Calculated properties

At the r²SCAN molecular dynamics level, the recoil ejection of OH from the surface of rearranged form of amorphous HfO2 with F, then modified (added HF: 0.8 per nm²) (kick along the outward normal to the group OH as a whole, which has 2 O-Hf bonds to the surface and whose O lies 2.52 Å below the highest atom, 1.19 nm² cell at 0 K, one trajectory after a recoil of 11.13 eV) (remark: a learned potential made the glass) shows a m(OH) within the atomic spheres at t = 50.85 fs of 0.53 μB and a m(OH) within the atomic spheres at t = 64.22 fs of 0.54 μB. At the RPBE//rev-vdW-DF2 level, the surface reaction Ta(CH3O)5(NH3)* → Ta(CH3O)4(NH3)* + CH3O* on the N termination of ε-phase TaN(10-11) (remark: the barrier may be too low, as DFT didn't follow the whole path; the top lies below the separated reactants or products) shows an activation energy (Ea) relative to the adsorbed reactant state of -0.06 eV.